Simulation summary

Task: estimate the r2SCAN meta-GGA result for a substitutional Rh impurity at the Li site (Rh_Li) in trigonal LiNbO₃.
Answer: dNN(Rh–O) at q = +2 2.04 Å, off-center displacement of Rh (charge state +2) 0.22 Å, dNN(Rh–O) at q = 0 2.20 Å, off-center displacement of Rh (charge state 0) 0.25 Å, dNN(Rh–O) at q = -2 2.01 Å and off-center displacement of Rh (charge state -2) 0.97 Å